| crystal | system | functional | remark | IR intensity increase ΔI per cell, as one line of the same peak height [km/mol] |
|---|---|---|---|---|
| alpha-cristobalite SiO$_2$ (101) surface carrying 4.9 × 10¹⁴ single silanols/cm² | gain peak (mostly the antisymmetric C-H stretch of CH3 bonded to N) in the infrared difference spectrum (after less before, reacting groups only, field normal to the surface, 20 cm-1 line width) of the step O-HfCl3* + Me2NNH2 → O-HfCl2(NHNMe2)* + HCl (earlier: HfCl4 binds at O-H and loses Cl as HCl), 1.6 nm² cell | r2SCAN+rVV10 | not checked against measurements; the product may have lower forms | 2.6 |
| Si(100)-(2×1), with one H on each dimer atom | gain peak (mostly the umbrella of CH3 bonded to C) in the infrared difference spectrum (after less before, reacting groups only, field normal to the surface, 20 cm-1 line width) of the step Si-H* + Ir(acac)3 → Si-Ir(acac)2* + Hacac, 1.2 nm² cell | r2SCAN+rVV10 | not checked against measurements; the product may have lower forms | 1.2 |